Task: estimate the MS2 result for B2 MgSc (Pm-3m) (+1.6% uniaxial strain along [110], other dimensions held).
Answer: density of states N(E) averaged over approximately EF ± 0.2 eV 1.059 states/eV per atom and average Fermi velocity 3.674 10⁵ m/s

Task: estimate the SevenNet-l3i5 (machine-learned potential) result for HfTaAl3C4 (P-6m2) ([1-100] axis strained uniaxially by +0.8%).
Answer: atomic volume 11.6 Å3/atom

Task: estimate the PBEsol result for Hf2TaC3 (Immm).
Answer: density 13.54 g/cc, mean nearest-neighbour distance 2.257 Å, lattice parameter a 3.212 Å, b-axis lattice constant 4.541 Å, lattice constant c 9.648 Å and average distance from the Ta site to its 6 nearest neighbors 2.253 Å

Task: estimate the PBE result for monoclinic AlNbO4 (+4.5% (100) biaxial strain, out-of-plane dimension fixed).
Answer: CBM effective mass 1.66 m_0

Task: estimate the PET-OMat-S (machine-learned potential) result for ordered Si0.5Ge0.25Sn0.25 (R3m) (remark: without LO-TO splitting).
Answer: highest phonon wavenumber at q = 0 (without LO–TO splitting) 422 cm^-1

Task: estimate the MACE-MPA-0 (machine-learned potential) result for ZrTa2C3 (C2/m) (ε_biax = +0.75% in the (001) plane).
Answer: atomic volume 11.8 Å3/atom

Q: What does LDA give for clinoenstatite-type MgGeO3 ([001] axis strained uniaxially by +3.6%)?
A: The CBM effective mass is 0.34 m_0.

Q: What does PBEsol give for Co5Cu3 (Fmm2) (-1.5% (010) biaxial strain, out-of-plane dimension fixed)?
A: The net spin moment is 0.97 μB per atom.

Q: What does LDA give for MgZn2O3 (Cm)?
A: The hole effective mass (harmonic mean over directions) is 0.689 m_0.

Task: estimate the PET-OMAD-S (machine-learned potential) result for Ge5Si7 (P3m1) ([1-100] axis strained uniaxially by +1%).
Answer: energy relative to the unstrained structure 0.843 meV per atom and σ (uniaxial, tension positive) 1.259 GPa

Task: estimate the PBE result for Ir4NiSi10 (I4/m).
Answer: computed E_gap 0.00 eV

Q: What does rev-vdW-DF2 give for ScGe2SbTe5 (P3m1)?
A: The CBM effective mass is 0.25 m_0.